First-principles data

Task: estimate the LAK result for N2ScY (C2/m, #12).
Answer: calculated energy gap 0.70 eV

Task: estimate the LDA result for a nanosheet of Nb2SeTe3 (+1.6% uniaxial strain along the shortest lattice vector, other dimensions fixed).
Answer: D(E) averaged from about 0.2 eV below to about 0.2 eV above EF 0.886 states/eV per atom

Q: What does WC give for a nanosheet of MoNbSe2Te2 (biaxial in-plane strain ε = +3%)?
A: The D(E) averaged from about 0.2 eV below to about 0.2 eV above EF is 0.509 states/eV per atom.

Task: estimate the LAK result for MoNb2O8Ti (Pmmm, #47).
Answer: D(E) averaged from about 0.4 eV below to about 0.4 eV above EF 0.311 states/eV per atom, spin polarization near EF 34.73 % and maximum site-projected spin moment 1.733 μB

Q: What does PBEsol give for In5Sn (C2/m, #12)?
A: The mean atomic volume is 25.8 Å^3/atom.

Q: What does LDA give for Bi2S3 (R-3m) (remark: without LO-TO splitting)?
A: The highest-frequency Γ mode without LO–TO splitting is 272 cm⁻¹.

Q: What does GLLB-SC give for SnGeSi10 (Cm) (-1% biaxial strain in the (100) plane) (remark: doubtful)?
A: The effective mass of electrons is 0.28 mₑ.

Task: estimate the PBE result for ZrNbCN (P3m1).
Answer: in-plane ρ0 × λ (⊥ c) 31.17 10⁻¹⁶ Ω m² and ρλ along the c-axis 15.17 10⁻¹⁶ Ω m²